Simulation summary

Crystal  System  Functional  Kinetic energy of the SiF3 along the normal (at 16.03 fs) [eV]  Kinetic energy of the SiF3 along the normal (at 35.89 fs) [eV]  Kinetic energy of the SiF3 along the normal (at 55.22 fs) [eV]  Kinetic energy of the SiF3 along the normal (at 84.64 fs) [eV]  Kinetic energy of the SiF3 along the normal (at 130.41 fs) [eV]  Kinetic energy of the SiF3 along the normal (at 195.79 fs) [eV]
pristine Si(100) in the p(2×2) buckled-dimer reconstruction after an uptake of 13.5 F atoms nm⁻²  recoil ejection of SiF3 from the surface, 1.18 nm² cell, 0 K, one simulation of a 4.865 eV kick along the outward normal to the whole SiF3 unit, which is anchored by 1 Si-Si bond and whose Si sits 1.24 Å below the top atom  r2SCAN molecular dynamics  4.14  2.86  1.88  0.89  0.32  0.23